Crystal & Symmetry & Theory & Result \\
\hline
FeB-type YNi & - & r2SCAN & reflectivity (450 nm) 58 %; reflectivity (550 nm) 59 %; reflectivity (633 nm) 59 %; reflectivity (650 nm) 59 % \\
La2Ir3PdAl4 intermetallic & P-4m2 & r2SCAN & lightness (L*) 77; colour parameter a* 1; b* -4; CIELAB chroma 4 \\